First-principles data

| formula | space group | theory | elastic constant C44 [GPa] | Poisson's ratio (Hill average) | longitudinal speed of sound in a polycrystal [km/s] | transverse speed of sound in a polycrystal [km/s] | elastic Debye temperature [K] |
|---|---|---|---|---|---|---|---|
| Fe3Co3Pt4 | P3m1 | EAM (force field) | 58.65 | 0.375 | 4.301 | 1.924 | 277.1 |